{"compound": "trigonal GaAl3N3P", "space_group": "P3m1, #156", "method": "PBE", "DOS within ~0.4 eV of E_F [states/eV per atom]": 0.070}
{"compound": "trigonal InGa2AsSb2(11-20) surface", "space_group": "P3m1, #156", "system": "8.6 Å thick film", "method": "PBEsol", "EA [eV]": 4.0}